Computed values

When a complex of one oxygen vacancy and 2 hydrogen atoms near the interface of Si4O5N2 on Si(001) (1.5 Å into the amorphous Si4O5N2 from interface 1) is calculated with hybrid DFT (HSE06) (remark: one site in one model; not checked against measurements), the E(products) − E(reactants) for passivation by atom exchange with molecular H2, with εF at silicon midgap is -0.13 eV.
When a P vacancy with added H near the interface of pseudomorphic In0.5Ga0.5As on InP(001) (2.3 Å into the InP from interface 1) is calculated with DFT (r2SCAN) (remark: one site in one model; not checked against measurements), the reaction energy ΔE of passivation by atom exchange with H2 molecules, for a Fermi level in the middle of the In0.5Ga0.5As band gap (ΔE < 0 if exothermic) is 0.07 eV.
We ran DFT (r2SCAN) on a •In≡P2O dangling bond with an added H, near the Al2O3/InP(001) interface with In termination (0.4 Å into the InP from interface 1, the upper cation-terminated (001) face of InP against Al2O3) (remark: one site in one model; includes a wider rearrangement of the stack; a lower structure may be missing; not checked against measurements) and found that its reaction energy ΔE of passivation by atom exchange with H2 molecules, for a Fermi level in the middle of the InP band gap (ΔE < 0 if exothermic) is 0.02 eV.
We ran hybrid DFT (HSE06) on phosphorus substituting for germanium with added hydrogen close to the interface between GeO2 and Ge(001) (3.6 Å into the Ge from interface 1) (remark: one site in one model; not checked against measurements) and found that its E(products) − E(reactants) for passivation by atom exchange with molecular H2, with εF at germanium midgap is 0.61 eV.
When S on Si's site with added H near the interface of SiO2 on Si0.75Ge0.25(001) strained to Si (3.9 Å into the Si0.75Ge0.25 from interface 1) is calculated with HISS (remark: one site in one model; not checked against measurements), the reaction energy ΔE of passivation by atom exchange with H2 molecules, for a Fermi level in the middle of the Si0.75Ge0.25 band gap (ΔE < 0 if exothermic) is -0.66 eV.
When O-site N with added H close to the a-HfO2/a-In2O3 interface (2.3 Å into the amorphous In2O3 from interface 1) is calculated with DFT (r2SCAN) (remark: one site in one model; includes a wider rearrangement of the stack; the passivant doesn't stay bonded at the defect; its depth differs with its charge; not checked against measurements), the E_reaction (passivation, H2 reservoir) at EF = E_midgap of amorphous In2O3, negative for exothermic is -2.06 eV.
We ran hybrid DFT (HSE06) on O-site C with added H close to the a-Al2O3/a-InGaZnO4 interface (2.8 Å into the amorphous InGaZnO4 from interface 1) (remark: one site in one model; includes a wider rearrangement of the stack; an unsure charge correction; the passivant doesn't stay bonded at the defect; its depth differs with its charge; not checked against measurements) and found that its E_reaction (passivation, H2 reservoir) at EF = E_midgap of amorphous InGaZnO4, negative for exothermic is -1.64 eV.
When Ga-site W with added H close to the a-Al2O3/a-InGa3Zn2O8 interface (0.6 Å into the amorphous InGa3Zn2O8 from interface 1) is calculated with DFT (r2SCAN) (remark: one site in one model; includes a wider rearrangement of the stack; an unsure charge correction; the passivant doesn't stay bonded at the defect; its depth differs with its charge; not checked against measurements), the E_reaction (passivation, H2 reservoir) at EF = E_midgap of amorphous InGa3Zn2O8, negative for exothermic is -1.50 eV.
When missing O atom with 2 H atoms added, near the boundary of amorphous SiO2 on amorphous InGaZnO4 (5.6 Å into the amorphous SiO2 from interface 1) is calculated with DFT (r2SCAN) (remark: one site in one model; includes a wider rearrangement of the stack; an unsure charge correction; the passivant doesn't stay bonded at the defect; not checked against measurements), the E_reaction (passivation, H2 reservoir) at EF = E_midgap of amorphous InGaZnO4, negative for exothermic is -1.48 eV.
We ran HISS on a near-interface N dangling-bond defect (N bonded to two Si) with additional H in Si3N4/Si(001) (3.3 Å into the amorphous Si3N4 from interface 2) (remark: one site in one model; a lower structure may be missing; not checked against measurements) and found that its E(products) − E(reactants) for passivation by atom exchange with molecular H2, with εF at silicon midgap is -1.88 eV.
When Ga-site Cu with added H close to the a-HfO2/a-InGaZnO4 interface (3.1 Å into the amorphous InGaZnO4 from interface 1) is calculated with HISS (remark: one site in one model; not checked against measurements), the E_reaction (passivation, H2 reservoir) at EF = E_midgap of amorphous InGaZnO4, negative for exothermic is -2.96 eV.
We ran HISS on an N-vacancy–H complex near the interface of h-BN on a single WSe2 layer (1.9 Å into the h-BN from interface 1) (remark: one site in one model; includes a wider rearrangement of the stack; its depth differs with its charge; not checked against measurements) and found that its reaction energy for passivation exchanging atoms with gas-phase H2, Fermi level at mid-gap of monolayer WSe2, exothermic negative is -0.80 eV.
When a C vacancy with added 4 H near the interface of SiO2 on the polar faces of 4H-SiC (3.8 Å into the 4H-SiC from interface 1, the Si face, (0001), of 4H-SiC against SiO2) is calculated with DFT (r2SCAN) (remark: one site in one model; not checked against measurements), the defect passivation energy (products minus reactants) for a molecular H2 reservoir, with EF midway between the VBM and CBM of 4H-SiC is -0.77 eV.
We ran HISS on a Ga vacancy with added 2 H near the interface of SiO2 on the polar faces of GaN (3.3 Å into the GaN from interface 1, the Ga face, (0001), of GaN against SiO2) (remark: one site in one model; not checked against measurements) and found that its reaction energy ΔE of passivation by atom exchange with H2 molecules, for a Fermi level in the middle of the GaN band gap (ΔE < 0 if exothermic) is -5.28 eV.
We ran HISS on B_Si associated with H near the HfO2/SiO2/Si0.75Ge0.25(001) interface, Si0.75Ge0.25 strained to Si (0.0 Å into the Si0.75Ge0.25 from interface 1, the upper (001) face of Si0.75Ge0.25 against SiO2) (remark: one site in one model; not checked against measurements) and found that its reaction energy ΔE of passivation by atom exchange with H2 molecules, for a Fermi level in the middle of the Si0.75Ge0.25 band gap (ΔE < 0 if exothermic) is -0.99 eV.
When an O dangling bond (backed by two Hf) with added H near the interface of amorphous HfO2 on monolayer MoS2 (1.4 Å into the amorphous HfO2 from interface 2) is calculated with r²SCAN+rVV10 (remark: one site in one model; a lower structure may be missing; not checked against measurements), the reaction energy for passivation exchanging atoms with gas-phase H2, Fermi level at mid-gap of monolayer MoS2, exothermic negative is -2.12 eV.